DFT results

With PBE, we obtain for a (10-10) slab of MoN (molybdenum mononitride) in P6_3/mmc (4.9 Å film) a mean distance to the nearest neighbour of 2.076 Å, a distance between the film's outermost nuclei of 3.872 Å and a shortest distance between two atoms of 2.061 Å.
With PBE, we obtain for InAlN2(11-20) in P3m1 (5.0 Å film) a mean distance to the nearest neighbour of 1.915 Å, a distance between the film's outermost nuclei of 3.628 Å and a shortest distance between two atoms of 1.816 Å.